| formula | symmetry | system | functional | remark | result |
|---|---|---|---|---|---|
| MgO | Fm-3m | Na on Mg's site next to Sc on Mg's site, charge 0, atom: O with 4 Mg at 2.03 to 2.14 Å, 1 Sc at 2.08 Å and 1 Na at 2.24 Å, 2.1 Å from the defect | HSE06 ΔSCF on r2SCAN geometries | such values missed their lab check | O 1s core-level shift (CLS) referenced to the ideal bulk crystal -0.02 eV |
| amorphous In-Ga-Zn oxide (In:Ga:Zn = 1:1:2) | - | O atom (neighbours Ga at 1.97 Å (which has 4 O), Ga at 1.98 Å (4 O), Zn at 1.99 Å (4 O), In at 2.31 Å (5 O); 1.99 Å from the defect) at an O vacancy (charge +2; the missing O was bonded to 1 Ga and 3 Zn; nearest metals Zn at 1.7 Å, Zn at 2.4 Å, Ga at 2.4 Å, Zn at 3.0 Å and Ga at 3.3 Å) | HSE06 ΔSCF on r2SCAN geometries | not checked against measurements; a learned potential made the glass; includes a lasting rearrangement of the glass; without the cell's charged background, about 0.2 eV higher per unit of positive charge | O 1s binding energy relative to the average for oxygen in the defect-free film 0.52 eV |
| amorphous InGaZnO4 with an amorphous HfO2 overlayer | - | O atom (bonded to 3 Ga at 1.88 to 2.00 Å; 2.9 Å from the defect's centre; 4.8 Å into the amorphous InGaZnO4 from the other interface) at an O vacancy (charge 0; 6.5 Å into the amorphous InGaZnO4 from the interface) in a stack | HSE06 ΔSCF | atoms' shifts narrowly missed their lab check; one small model of the interface | O 1s BE shift (reference: mean peak position inside the amorphous InGaZnO4, defect absent) 0.72 eV |
| monoclinic hafnia | P21/c, no. 14 | pair made of an In substitutional on Hf and a Ti substitutional on Hf, charge -1, atom: O with 1 Ti at 1.83 Å, 1 Hf at 2.16 Å and 1 In at 2.17 Å, 1.8 Å from the defect | HSE06 ΔSCF on r2SCAN geometries | such values missed their lab check | O 1s XPS chemical shift vs. the equivalent site in the defect-free crystal -0.17 eV; O 1s BE shift referenced to the mean over O sites in the pristine host -0.43 eV |
| 1L WSe2 covered by amorphous HfO2 | - | O atom (bonded to 3 Hf at 1.98 to 2.15 Å; 5.1 Å from the defect's centre; 3.3 Å into the amorphous HfO2 from the interface) at a Se vacancy with added 2 F (charge 0; 1.3 Å into the monolayer WSe2 from the interface) in a stack | PBEsol ΔSCF on HSE06+D3(BJ) geometries | atoms' shifts narrowly missed their lab check; one small model of the interface | O 1s core-level shift relative to the same atom in the defect-free structure -0.55 eV; O 1s core-level shift in the initial-state approximation, with respect to the same atom in the absence of the defect -0.60 eV; final-state relaxation contribution to the O 1s BE shift vs. the same atom with no defect 0.05 eV |
| clean Si(111)-(2×2) adatom–rest-atom surface | - | O atom (bonded to C, and to Si of the surface; accepting an H bond from O) of intact adsorbed acetylacetone (enol), coverage = 0.65/nm2 | PBEsol ΔSCF on r2SCAN+rVV10 geometries | not checked against measurements; the real surface's full reconstruction is left out; at best metastable, as a reacted form is lower | O 1s core-electron binding energy (CEBE) shift referenced to O attached to C in an isolated Hacac molecule -0.50 eV |
| monoclinic ZrO2 | P21/c | Hf on Zr's site next to La on Zr's site, charge -1, atom: O with 2 Zr at 1.98 to 2.09 Å and 1 La at 2.26 Å, 2.3 Å from the defect | HSE06 ΔSCF on r2SCAN geometries | such values missed their lab check | O 1s XPS chemical shift vs. the equivalent site in the defect-free crystal -0.51 eV; O 1s BE shift referenced to the mean over O sites in the pristine host -0.76 eV |
| hafnium silicate | I41/amd, no. 141 | pair made of a Si-on-Hf antisite defect and a Si-on-Hf antisite defect, charge -2, atom: O with 1 Si at 1.58 Å and 1 Hf at 2.06 Å, 2.2 Å from the defect | r2SCAN ΔSCF | such values missed their lab check | O 1s core-level shift (CLS) referenced to the ideal bulk crystal -1.94 eV; initial-state contribution to the O 1s core-level shift relative to the perfect crystal -1.97 eV; final-state contribution to the O 1s core-level shift relative to the perfect crystal 0.03 eV |
| amorphous InGa3Zn2O8 with an amorphous HfO2 overlayer | - | O atom (bonded to 1 Zn at 1.97 Å and 3 Hf at 2.00 to 2.58 Å; 3.6 Å from the defect's centre; 1.6 Å into the amorphous HfO2 from the interface) at an O vacancy (charge +2; 1.1 Å into the amorphous HfO2 from the interface) in a stack | r2SCAN ΔSCF on HSE06 geometries | atoms' shifts narrowly missed their lab check; one small model of the interface; includes a wider rearrangement of the stack | O 1s core-level shift relative to the same atom in the defect-free structure 0.65 eV |
| monoclinic HfO2(010) sandwiched between TiN(001) electrodes | - | O atom (bonded to 1 Mg at 1.92 Å, 1 Hf at 1.95 Å and 1 Ti at 1.96 Å; bonded to the added Mg; 2.0 Å into the monoclinic HfO2(010) from the electrode's outer plane) at Mg on Hf's site (3.2 Å into the monoclinic HfO2(010) from the electrode's outer plane) in a stack | PBEsol ΔSCF on r2SCAN geometries | atoms' shifts narrowly missed their lab check; one small model of the interface; the stack has a lower, rebuilt form | O 1s core-level shift relative to the same atom in the defect-free structure -0.75 eV; O 1s core-level shift in the initial-state approximation, with respect to the same atom in the absence of the defect -0.68 eV; final-state relaxation contribution to the O 1s BE shift vs. the same atom with no defect -0.07 eV |
| OH-terminated amorphous InGaZnO4 (6.9 OH nm⁻²) | - | O atom (in BClHO; bonded to H and B; donating an H bond to O) of the adsorbed product of the step O-BCl2* + H2O → O-BCl(OH)* + HCl (earlier: BCl3 binds at O-H and loses Cl as HCl), coverage = 0.86/nm2 | r2SCAN ΔSCF on r2SCAN+rVV10 geometries | not checked against measurements; one small patch, and a learned potential made the glass; the surface is metastable, as it has a lower form; the product may have lower forms | O 1s core-level shift with respect to O bound to 2 H atoms in gaseous H2O -3.07 eV; initial-state part of BE(O 1s) − BE(1s of O bonded to 2 H in H2O gas) -0.37 eV; core-hole screening part of the O 1s CLS relative to O coordinated to 2 H in an isolated H2O molecule -2.70 eV |
| hydroxylated hexagonal La2O3(0001) with a surface OH concentration of 10.0 × 10¹⁴ cm⁻² | - | surface O atom (bonded to 2 La, and to Zr of the adsorbate; 0.2 Å below the adsorbate-free surface's top heavy atom) beside the adsorbed product of the step O-Zr(NMe2)3* + H2O → O-Zr(NMe2)2(OH)* + HNMe2 (earlier: Zr(NMe2)4 binds at O-H and loses NMe2 as HNMe2), coverage = 0.83/nm2 | r2SCAN ΔSCF on r2SCAN+rVV10 geometries | its lab check passed, but had no case like this; one of several forms of this termination; the surface is metastable, as it has a lower form; the substrate's O line converged slowly; the product may have lower forms; a little less sure, as it converged slowly | O 1s CLS relative to the substrate component 0.34 eV; screening component of the substrate-referenced oxygen 1s binding-energy shift 0.25 eV |
| α-cristobalite SiO2(101) with 4.9 single silanols per nm² | - | O atom (in C8H19HfN2O2; bonded to C and Hf; one of 2 alike) of the adsorbed product of the step O-Hf(NEtMe)3* + AcOH → O-Hf(NEtMe)2(OAc)* + HNEtMe (earlier: Hf(NEtMe)4 binds at O-H and loses NEtMe as HNEtMe), coverage 0.61 per nm² | HSE06 ΔSCF on r2SCAN+rVV10 geometries | not checked against measurements; the product may have lower forms | O 1s BE shift (reference: O attached to C in AcOH vapor) -0.52 eV |
| amorphous In-Ga-Zn oxide (In:Ga:Zn = 2:1:2) | - | O atom (neighbours Ga at 1.81 Å (which has 4 O), Ga at 1.83 Å (4 O), Zn at 1.93 Å (4 O); 2.66 Å from the defect) at interstitial H (charge -1; as H on metal; nearest metals In at 1.8 Å, In at 2.2 Å, Ga at 2.7 Å, Zn at 2.8 Å and Ga at 2.9 Å) | r2SCAN ΔSCF | not checked against measurements; a learned potential made the glass; usually not the lowest form at this charge; without the cell's charged background, about 0.2 eV higher per unit of positive charge | O 1s binding energy relative to the average for oxygen in the defect-free film 0.29 eV |
| HfO2/SiO2 on Si0.75Ge0.25(001) pseudomorphically strained to Si | - | O atom (bonded to 2 Si at 1.61 to 1.63 Å with an angle of 148°; 2.1 Å from the defect's centre; at the Si0.75Ge0.25/SiO2 interface at the channel's lower face) at a Si dangling bond (backed by two Ge and one O) with added Cl (charge 0; 0.5 Å into the amorphous SiO2 from the Si0.75Ge0.25/SiO2 interface at the channel's lower face) in a stack | HSE06 ΔSCF | atoms' shifts narrowly missed their lab check; one small model of the interface; the alloy is an ordered stand-in | O 1s XPS peak shift on the binding-energy scale, measured from the mean position inside the defect-free amorphous SiO2 covering the top of the channel -1.11 eV |
| amorphous Ga-Zn-O with Ga:Zn = 2:1 | - | O atom (of a hydroxyl; neighbours Ga at 1.91 Å (which has 5 O), Zn at 1.93 Å (4 O); H at 0.984 Å; 0.98 Å from the defect) at interstitial H (charge +1; as a hydroxyl; nearest metals Ga at 2.4 Å, Ga at 2.5 Å, Zn at 2.5 Å, Ga at 2.6 Å and Ga at 3.4 Å) | LAK ΔSCF on r2SCAN geometries | a learned potential made the glass; includes a lasting rearrangement of the glass; without the cell's charged background, about 0.2 eV higher per unit of positive charge | O 1s binding energy relative to the average for oxygen in the defect-free film 0.58 eV |
| GaN with SiO2 films on its polar faces | - | O atom (bonded to 1 Si at 1.59 Å and 1 Ga at 1.80 Å with an angle of 126°; 4.1 Å from the defect's centre; 0.9 Å into the amorphous SiO2 from the interface at the Ga face (0001) of GaN) at an N vacancy with added O (charge 0; spin moment 1 μB; 1.4 Å into the GaN from the interface at the Ga face (0001) of GaN) in a stack | r2SCAN ΔSCF on HSE06 geometries | atoms' shifts narrowly missed their lab check; one small model of the interface; the mean of any spin-split line | O 1s BE shift (reference: mean peak position inside the amorphous SiO2, defect absent) -1.62 eV |
| amorphous Al2O3 with an amorphous HfO2 overlayer | - | O atom (bonded to 3 Al at 1.73 to 1.89 Å; 1.8 Å from the defect's centre; 3.1 Å into the amorphous Al2O3 from the interface) at an O vacancy (charge +2; 1.9 Å into the amorphous Al2O3 from the interface) in a stack | PBEsol ΔSCF on HSE06 geometries | atoms' shifts narrowly missed their lab check; one small model of the interface; includes a wider rearrangement of the stack | O 1s BE shift (reference: mean peak position inside the amorphous Al2O3, defect absent) 0.61 eV; O 1s ΔBE (initial-state part, ref. mean BE inside a-Al2O3 without the defect) 0.52 eV; O 1s final-state shift, referenced to the mean peak position in the interior of the pristine amorphous Al2O3 0.09 eV |
| non-crystalline In–Ga–Zn oxide with [In]:[Ga]:[Zn] = 2:3:1 | - | O atom (neighbours Ga at 1.86 Å (which has 4 O), In at 2.13 Å (5 O), In at 2.14 Å (6 O); 3.25 Å from the defect) at an O vacancy (charge +2; the missing O was bonded to 2 In and 1 Ga; nearest metals In at 2.1 Å, In at 2.4 Å, Ga at 2.8 Å, Ga at 3.1 Å and Zn at 3.3 Å) | LAK ΔSCF on r2SCAN geometries | not checked against measurements; a learned potential made the glass; includes a lasting rearrangement of the glass; without the cell's charged background, about 0.2 eV higher per unit of positive charge | O 1s binding energy relative to the average for oxygen in the defect-free film -0.44 eV |
| amorphous In-Ga-O with In:Ga = 1:2 | - | O atom (neighbours Ga at 1.83 Å (which has 4 O), Ga at 1.89 Å (4 O), Ga at 1.99 Å (5 O); 2.67 Å from the defect) at interstitial H (charge -1; as H on metal; nearest metals In at 1.8 Å, Ga at 1.9 Å, Ga at 2.6 Å, In at 2.7 Å and Ga at 3.2 Å) | LAK ΔSCF on r2SCAN geometries | not checked against measurements; a learned potential made the glass; usually not the lowest form at this charge; without the cell's charged background, about 0.2 eV higher per unit of positive charge | O 1s binding energy relative to the average for oxygen in the defect-free film 0.47 eV |
| bare, unpassivated (110) In0.5Ga0.5As | - | O atom (bonded to Ru, and to Ga and In of the surface) of intact adsorbed RuO4, coverage = 0.69/nm2 | HSE06 ΔSCF on r2SCAN+rVV10 geometries | not checked against measurements; the alloy is an ordered stand-in; a bond of the surface opens; less sure, as electrons probably drifted into a level that the hole pulls down | O 1s BE shift (reference: O attached to Ru in RuO4 vapor) -4.20 eV |
| overlayer of HfO2 on (001)-oriented InAs terminated by indium atoms | - | O atom (bonded to 1 Si at 1.68 Å and 2 Hf at 2.15 to 2.40 Å; bonded to the added Si; 1.3 Å into the amorphous HfO2 from the interface) at an In dangling bond (backed by two As and one O) with Si in place of the In (charge +1; spin moment 1 μB; 0.1 Å into the InAs from the interface) in a stack | r2SCAN ΔSCF on HSE06 geometries | atoms' shifts narrowly missed their lab check; one small model of the interface; the mean of any spin-split line | O 1s BE shift (reference: mean peak position inside the amorphous HfO2, defect absent) 0.66 eV |
| monoclinic HfO2(001) between Ti3AlC(001) electrodes | - | O atom (bonded to 1 Al at 2.01 Å, 1 Ti at 2.03 Å and 2 Hf at 2.09 to 2.12 Å; 2.4 Å from the defect's centre; 1.5 Å into the monoclinic HfO2(001) from the electrode's outer plane) at interstitial H (1.8 Å into the monoclinic HfO2(001) from the electrode's outer plane) in a stack | r2SCAN ΔSCF | atoms' shifts narrowly missed their lab check; one small model of the interface; the stack's own moments are left out | O 1s core-level shift relative to the same atom in the defect-free structure 0.31 eV |
| non-crystalline In–Ga–Zn oxide with [In]:[Ga]:[Zn] = 1:2:1 | - | O atom (neighbours In at 2.12 Å (which has 5 O), In at 2.18 Å (5 O), In at 2.19 Å (5 O), In at 2.23 Å (6 O); 2.71 Å from the defect) at an O vacancy (charge +2; the missing O was bonded to 2 In, 1 Ga and 1 Zn; nearest metals In at 2.3 Å, In at 2.5 Å, Ga at 2.5 Å, Zn at 2.5 Å and In at 3.3 Å) | r2SCAN ΔSCF | not checked against measurements; a learned potential made the glass; without the cell's charged background, about 0.2 eV higher per unit of positive charge | O 1s binding energy relative to the average for oxygen in the defect-free film 0.27 eV |